Q: What does Stillinger-Weber (force field) give for CdHg$_{3}$Te$_{4}$ in P$\bar{4}$3m?
A: The polycrystalline shear modulus in the Voigt-Reuss-Hill approximation is 15.72 GPa, the polycrystalline Young's modulus (Hill) is 41.96 GPa, the mixing energy relative to CdTe and HgTe in the F$\bar{4}$3m structure is 0.013 meV atom⁻¹, the polycrystalline Poisson's ratio ν (Hill average) is 0.335, the longitudinal acoustic velocity (polycrystalline average) is 2.901 km/s and the polycrystalline transverse sound velocity is 1.445 km/s.